{"formula": "Mn6CoIr", "sg": "Amm2", "xc": "DFT (r2SCAN)", "volume [Å³/atom]": 13.6}
{"formula": "La2AgAuSn2", "sg": "P3m1", "xc": "DFT (r2SCAN)", "volume [Å³/atom]": 26.6}
{"formula": "K3Li2AuF9", "sg": "C2/m", "xc": "DFT (r2SCAN)", "volume [Å³/atom]": 13.8}
{"formula": "NaLi3V4O12", "sg": "C2", "xc": "DFT (r2SCAN)", "volume [Å³/atom]": 12.4}